Calculated properties

| crystal | symmetry | functional | result |
|---|---|---|---|
| Mg2Os4IrSi3 | R3m | DFT-r2SCAN | net moment 0.0 μB/atom |
| BaHfSe3 | Pnma | DFT-HSE06 | calculated band gap 1.6 eV |
| NbThLuO6 | Imm2, #44 | DFT-r2SCAN | volume 12 Å³/atom |
| Co8TiS8 | Fm-3m | DFT-PBEsol | calculated band gap 0.0 eV |